Calculated properties

formula & symmetry & functional & computed min. direct gap [eV] \\
\hline
orthorhombic Li$_5$BO$_4$ & Pmmn, #59 & DFT-r2SCAN & 6.20 \\
monoclinic C$_3$H$_3$S$_2$Br & P2$_1$/m, #11 & r2SCAN+D4 & 1.79 \\
SrCa4Sb4 & Cmce & DFT-HSE06 & 0.84 \\
Cs2KInBr6 & Fm-3m & DFT-HSE06 & 3.77 \\